DFT results

formula	case	method	remark	result
freestanding (111)-oriented monoclinic Hf0.5Zr0.5O2 (P21/c) thin film with a thickness of 5 cation layers	cations ordered in alternating Hf and Zr planes, 6 H2O per surface, in-plane cell area 49 Å²	r2SCAN on r2SCAN+rVV10 geometries	not checked against measurements	formation energy relative to monoclinic P21/c bulk and gas-phase H2O at 0 K -193.3 meV per cation
a free-standing (110) film of 4 cation layers cut from tetragonal (P42/nmc) ZrO2	indexed on a 3.6 × 3.6 × 5.2 Å cell, with 2 H2O taken up on each face per 26 Å² cell	LDA on r2SCAN+rVV10 geometries	not checked against measurements	formation energy relative to monoclinic P21/c bulk and gas-phase H2O at 0 K -204.8 meV per cation; relative energy of the parent bulk polymorph, referenced to bulk monoclinic P21/c 54.7 meV per cation